Computed values

We ran r2SCAN with HSE06 band edges on an aluminum substitutional on tin in chalcopyrite ZnSnN₂ (I4̄2d, #122) (equilibrated with the crystal's decomposition phases) and found that its defect formation energy E^f for a mid-gap Fermi level is 1.46 eV. When the (201) surface of Ba4MnGa2S6F4 (Cmce) (ending in S over Ba, from the bulk band edges) is calculated with r2SCAN, the valence band maximum below the vacuum level is 4.48 eV. We ran HSE06 on a carbon substitutional on nitrogen in Sr₅Ge₂N₆ (C2/c, #15) (8f (0.22, 0.07, 0.44)) and found that its (0/-) level relative to the valence band maximum is 1.34 eV and its (0/-) level's depth below the conduction band minimum is 1.17 eV. When a nitrogen-site vacancy in ordered Ga₀.₇₅Al₀.₂₅N (Cm, #8) (2a site (0.44, 0, 0.77), most favorable growth conditions for the defect) is calculated with r2SCAN with HSE06 band edges, the formation energy at the VBM for charge state +3 is -1.10 eV, the formation energy at the VBM for charge state +2 is -0.74 eV, the formation energy at the VBM for charge state +1 is -0.33 eV, the formation energy at the VBM for charge state 0 is 2.79 eV, the formation energy at the VBM for charge state -1 is 6.20 eV and the formation energy at the VBM for charge state -2 is 10.64 eV.